Simulation summary

monoclinic NaCrTiS4 [Cm] (under an applied pressure of 2.5 GPa) was studied in r2SCAN (remark: without LO-TO splitting), where its maximum zone-center phonon frequency (no LO-TO splitting) equals 401 cm^-1. hexagonal Sr2Si3Al [P-6m2] was studied in r²SCAN+SOC, where its theoretical energy band gap equals 0.00 eV.